{"formula": "YScRuAg", "sg": "P4mm", "xc": "PBEsol+DMFT", "largest screened d-shell local moment in the paramagnetic phase [μ_B]": 0.037, "largest equal-time local magnetic moment of any d shell [μ_B]": 1.450, "QP mass enhancement": 1.030}
{"formula": "MnNi₂O₆", "sg": "P-31m", "xc": "PBEsol+DMFT", "largest screened d-shell local moment in the paramagnetic phase [μ_B]": 2.844, "largest equal-time local magnetic moment of any d shell [μ_B]": 3.075}
{"formula": "CaO₄Ru", "sg": "I4₁/a", "case": "+1% (001) biaxial strain, out-of-plane dimension fixed", "xc": "PBEsol+DMFT", "largest screened d-shell local moment in the paramagnetic phase [μ_B]": 1.242, "largest equal-time local magnetic moment of any d shell [μ_B]": 1.933}
{"formula": "ordered Zn₀.₅Hg₀.₅TiO₃", "sg": "R3", "case": "-1.2% strain applied along the [0001] axis", "xc": "PBEsol+DMFT", "largest screened d-shell local moment in the paramagnetic phase [μ_B]": 0.045, "largest equal-time local magnetic moment of any d shell [μ_B]": 1.173}
{"formula": "Li3MoO3F3", "sg": "R3", "case": "+2% biaxial strain in the (0001) plane", "xc": "PBEsol+DMFT", "largest screened d-shell local moment in the paramagnetic phase [μ_B]": 0.046, "largest equal-time local magnetic moment of any d shell [μ_B]": 1.538}
{"formula": "Ag3NbSeTe3", "sg": "R3m", "case": "on the lattice of K3NbSeTe3", "xc": "PBEsol+DMFT", "largest screened d-shell local moment in the paramagnetic phase [μ_B]": 0.049, "largest equal-time local magnetic moment of any d shell [μ_B]": 1.717}
{"formula": "Fe₂MgY₃", "sg": "P4/mmm", "xc": "PBEsol+DMFT", "largest screened d-shell local moment in the paramagnetic phase [μ_B]": 1.121, "largest equal-time local magnetic moment of any d shell [μ_B]": 2.002, "QP mass enhancement": 1.966}
{"formula": "BaMn₂Sn₂", "sg": "I4/mmm", "case": "+1.5% [100]/[001] shear strain", "xc": "PBEsol+DMFT", "largest screened d-shell local moment in the paramagnetic phase [μ_B]": 3.763, "largest equal-time local magnetic moment of any d shell [μ_B]": 3.853}
{"formula": "MgNi₂Sb", "sg": "Fm-3m", "xc": "PBEsol+DMFT", "largest screened d-shell local moment in the paramagnetic phase [μ_B]": 0.038, "largest equal-time local magnetic moment of any d shell [μ_B]": 0.864, "QP mass enhancement": 1.205}
{"formula": "Hf₂MoPd", "sg": "Fm-3m", "xc": "PBEsol+DMFT", "largest screened d-shell local moment in the paramagnetic phase [μ_B]": 0.027, "largest equal-time local magnetic moment of any d shell [μ_B]": 1.680, "QP mass enhancement": 1.045}
{"formula": "Fe3Sn", "sg": "Immm", "xc": "PBEsol+DMFT", "largest screened d-shell local moment in the paramagnetic phase [μ_B]": 2.410, "largest equal-time local magnetic moment of any d shell [μ_B]": 2.647}
{"formula": "MnPb₂", "sg": "I4/mcm", "case": "+3% [110]/[001] shear strain", "xc": "PBEsol+DMFT", "largest screened d-shell local moment in the paramagnetic phase [μ_B]": 3.617, "largest equal-time local magnetic moment of any d shell [μ_B]": 3.736}